First-principles data

* Ba2Sr2ZrW3O6N6 (C2): r2SCAN+rVV10 bulk modulus 166 GPa
* CaPbBi2Mn4Al2O16 (Pm): r2SCAN+rVV10 bulk modulus 112 GPa
* AlCa$_3$ (Pm-3m): DFT (r2SCAN) formation energy -0.05 eV/atom
* GaNiY (Pnma): DFT (r2SCAN) net magnetic moment 0.00 μB/atom